First-principles data

Within r2SCAN0, In7AlSb8 (space group Amm2) is found to have a computed smallest direct gap of 1.508 eV.
Within PBEsol+U, MgZn3Se2Te2 (space group Cmm2) is found to have a computed smallest direct gap of 1.216 eV.
Sb<sub>2</sub>In<sub>2</sub>Se<sub>3</sub>Te<sub>3</sub> (space group R3m) was studied in HSE12, where its computed smallest direct gap equals 0.673 eV.
K2S5 (space group C2/m) was studied in LDA, where its computed smallest direct gap equals 1.525 eV.
Within HSE06, Cs<sub>2</sub>RhBr<sub>5</sub> (space group P4/mmm) (on the lattice of Cs2RhCl5) (remark: doubtful) is found to have a computed smallest direct gap of 0.959 eV.
Ba3Bi2P4 (space group C2/c) was studied in B1WC, where its computed smallest direct gap equals 1.380 eV.
Within rVV10, C<sub>18</sub>H<sub>12</sub>Br<sub>4</sub> (space group P-1) (at 4 GPa) is found to have a computed smallest direct gap of 1.071 eV.
Within CAM-B3LYP, Li<sub>4</sub>In<sub>2</sub>Al<sub>2</sub>Se<sub>3</sub>S<sub>5</sub> (space group P1) (+1% biaxial strain in the (100) plane) is found to have a computed smallest direct gap of 6.255 eV.
Within LDA, Bi<sub>6</sub>S<sub>2</sub>Te<sub>7</sub> (space group C2/m) (-1.5% biaxial strain in the (100) plane) is found to have a computed smallest direct gap of 0.320 eV.
Within HSE06, Hg4Sn4PNAs6 (space group P1) (remark: doubtful: the k-points may have missed a band edge, or a crossing of bands) is found to have a computed smallest direct gap of 0.167 eV.
K<sub>4</sub>Ag<sub>3</sub>AuZr<sub>2</sub>S<sub>8</sub> (space group C2) (+1.6% uniaxial strain along [001]) was studied in HSE06, where its computed smallest direct gap equals 2.612 eV.
Within evGW0@r2SCAN, In<sub>2</sub>Ga<sub>3</sub>Al<sub>3</sub>N<sub>8</sub> (space group P3m1) is found to have a computed smallest direct gap of 2.319 eV.